Relaxed structures from a DFT study of Ti at the coincidence interface of Ru(0001) with two sheets of graphene

They can include metastable forms and reference structures, such as a clean host or a free molecule. Learned potentials proposed many of the starting structures, and made any amorphous part.

A slab (C64Ru91Ti, net moment 3.4 μB), relaxed in r2SCAN+rVV10 with the first 45 atoms held:
156
Lattice="9.4387 2.3355 0 -6.7419 7.0064 0 0 0 32.23" pbc="T T F"
C 0.99 0.979 9.718
C 2.339 0.591 9.763
C 3.349 1.564 9.815
C 0.652 2.34 9.763
C 9.419 2.34 9.763
C -0.696 2.728 9.815
C 8.071 2.727 9.815
C 3.01 2.925 9.8
C 1.661 3.314 9.815
C 5.372 3.507 9.839
C 4.023 3.898 9.829
C 7.733 4.089 9.8
C 6.385 4.48 9.829
C 3.686 5.261 9.839
C 6.048 5.844 9.839
C -4.065 6.236 9.815
C 4.7 6.234 9.829
C 4.363 7.597 9.8
C 3.015 7.985 9.815
C 4.696 1.176 9.93
C 7.061 1.758 9.931
C 5.709 2.147 9.916
C -1.033 4.089 9.93
C -2.381 4.481 9.916
C 1.326 4.673 9.931
C 2.339 5.649 9.916
C -2.72 5.847 9.931
C 2.005 7.013 9.93
C -0.021 5.062 10.002
C -1.71 6.819 10.002
C 0.657 7.403 10.002
C -0.358 6.428 10.066
Ru -0.355 1.76 13.117
Ru 2.34 1.753 13.117
Ru 5.035 1.762 13.11
Ru -1.71 4.089 13.11
Ru 1.001 4.087 13.111
Ru 3.694 4.088 13.114
Ru 6.385 4.1 13.114
Ru -5.756 6.429 13.117
Ru -3.065 6.421 13.111
Ru -0.358 6.428 13.096
Ru 2.343 6.426 13.11
Ru 5.028 6.424 13.114
Ru 0.99 8.775 13.111
Ti 0.617 7.44 4.661
C -0.033 0.069 6.494
C 2.318 0.645 6.488
C 4.665 1.232 6.526
C -0.376 1.424 6.489
C -1.728 1.815 6.5
C 7.035 1.821 6.544
C 1.981 2.006 6.486
C 0.634 2.396 6.489
C 4.337 2.591 6.51
C 2.991 2.979 6.498
C -2.065 3.174 6.506
C 6.697 3.186 6.511
C -3.413 3.563 6.505
C 5.351 3.567 6.51
C 0.296 3.755 6.514
C -1.055 4.146 6.523
C 2.655 4.339 6.511
C 1.31 4.719 6.527
C -3.75 4.925 6.506
C 5.015 4.926 6.503
C -5.096 5.314 6.5
C 3.669 5.315 6.511
C -1.399 5.501 6.54
C -2.741 5.897 6.523
C -5.433 6.68 6.489
C 3.341 6.674 6.512
C 1.989 7.065 6.545
C -3.079 7.262 6.513
C 1.65 8.435 6.535
C 0.972 6.085 6.561
C -0.385 6.477 6.568
C -0.724 7.848 6.561
Ru -1.706 2.537 15.158
Ru 0.993 2.536 15.156
Ru 3.69 2.534 15.158
Ru 6.384 2.536 15.157
Ru 9.079 2.535 15.156
Ru -3.055 4.869 15.157
Ru -0.357 4.872 15.151
Ru 2.341 4.87 15.157
Ru 5.036 4.87 15.163
Ru -4.402 7.204 15.156
Ru -1.704 7.204 15.151
Ru 0.989 7.205 15.151
Ru 3.686 7.204 15.159
Ru -0.358 1.757 17.289
Ru 2.339 1.756 17.288
Ru 5.036 1.754 17.287
Ru -1.706 4.093 17.287
Ru 0.989 4.093 17.287
Ru 3.686 4.091 17.29
Ru 6.384 4.091 17.29
Ru -5.752 6.427 17.289
Ru -3.054 6.427 17.287
Ru -0.358 6.427 17.284
Ru 2.337 6.427 17.287
Ru 5.035 6.428 17.29
Ru 0.989 8.761 17.287
Ru -1.707 2.534 19.422
Ru 0.99 2.534 19.421
Ru 3.687 2.533 19.422
Ru 6.384 2.533 19.422
Ru 9.08 2.533 19.421
Ru -3.055 4.869 19.422
Ru -0.358 4.869 19.422
Ru 2.338 4.869 19.422
Ru 5.035 4.869 19.423
Ru -4.403 7.204 19.421
Ru -1.706 7.204 19.422
Ru 0.99 7.204 19.422
Ru 3.686 7.204 19.422
Ru -0.358 1.756 21.559
Ru 2.338 1.756 21.559
Ru 5.035 1.756 21.559
Ru -1.706 4.092 21.559
Ru 0.99 4.091 21.559
Ru 3.687 4.091 21.559
Ru 6.384 4.092 21.559
Ru -5.752 6.427 21.559
Ru -3.055 6.427 21.559
Ru -0.358 6.427 21.559
Ru 2.338 6.427 21.559
Ru 5.035 6.427 21.559
Ru 0.99 8.763 21.559
Ru -1.705 2.535 23.689
Ru 0.991 2.535 23.689
Ru 3.688 2.535 23.689
Ru 6.385 2.534 23.689
Ru 9.082 2.535 23.689
Ru -3.054 4.87 23.689
Ru -0.357 4.87 23.689
Ru 2.34 4.87 23.689
Ru 5.036 4.87 23.689
Ru -4.402 7.205 23.689
Ru -1.705 7.205 23.689
Ru 0.991 7.206 23.689
Ru 3.688 7.206 23.689
Ru -0.358 1.757 25.734
Ru 2.339 1.757 25.734
Ru 5.036 1.757 25.734
Ru -1.706 4.093 25.734
Ru 0.991 4.093 25.734
Ru 3.688 4.093 25.733
Ru 6.384 4.093 25.733
Ru -5.751 6.428 25.734
Ru -3.054 6.428 25.734
Ru -0.358 6.428 25.734
Ru 2.339 6.428 25.734
Ru 5.036 6.428 25.733
Ru 0.991 8.764 25.734
